DFT results

Crystal, System, Method, Remark, Infrared intensity per cell for polarization perpendicular to the surface [km/mol]
α-cristobalite SiO2(101) with 4.9 single silanols per nm², "band of the O-H stretch of weakly hydrogen-bonded OH bonded to Hf and Si (one mode per cell) at the reacting site after the step O-HfCl3* + N2H4 → O-HfCl2(NHNH2)* + HCl (earlier: HfCl4 binds at O-H and loses Cl as HCl), 1.6 nm² cell", rev-vdW-DF2, not checked against measurements; the product may have lower forms, 4.0
2×1-reconstructed (100) face of silicon with each row consisting of identically oriented NH2–Si–Si–H dimers, "band of the Si-N stretch of NH2 bonded to Si (mixed with the motion of the slab's own bonds; one mode per cell) at the reacting site after the step N-H* + MoO2Cl2 → N-MoO2Cl* + HCl, simulation cell of 1.2 nm²", rev-vdW-DF2, not checked against measurements; the product may have lower forms, 0.9